Simulation summary

NiRhSi$_{3}$Ge (space group No. 6) by MACE-MPA-0 (machine-learned potential) -> v$_{t}$ (polycrystal) 2.200 km/s, elastic Debye temperature θ$_{D}$ 300.6 K
Cu$_{3}$NiZr$_{2}$Si$_{4}$ (space group No. 115), Pd replacing Cu (site 1 of 3), on 1 of 12 sublattice sites by r2SCAN meta-GGA -> lattice constant a 3.756 angstrom, unit cell dimension c 10.04 angstrom, average distance from the dopant site to its 4 nearest neighbors 2.325 angstrom, per-atom volume change ΔV/V$_{0}$ 0.817 %
AuPtW (space group No. 129) by r2SCAN meta-GGA -> lattice constant a 2.793 angstrom, unit cell dimension c 12.49 angstrom, calculated density 19.63 g/cm^3, avg. NN distance r$_{NN}$ 2.737 angstrom, mean Au–neighbor distance (12 nearest neighbors) 2.908 angstrom
Mo$_{4}$VTa$_{5}$(110) slab (space group No. 123), film thickness 9.0 Å by r2SCAN meta-GGA -> theoretical band gap 0.00 eV
Al$_{3}$Ag$_{4}$(100) slab (space group No. 71), film thickness 6.1 Å by v2-sregTM (remark: doubtful) -> electronic DOS in a window of about ±0.2 eV centered on the Fermi energy 0.404 states/eV per atom
GaCd$_{2}$NO$_{2}$ (space group No. 36) by r2SCAN meta-GGA -> V/N 14.5 A^3/atom
In2GaBP4 (space group Pm), neutral P vacancy (site 4 of 4), 32-atom cell, from the pure elements by r2SCAN+D4 -> defect formation energy 1.83 eV
InAuY(10$\bar{1}$0) slab (space group No. 189), film thickness 19.8 Å by r2SCAN meta-GGA -> E$_{vac}$ − E$_{F}$ 3.53 eV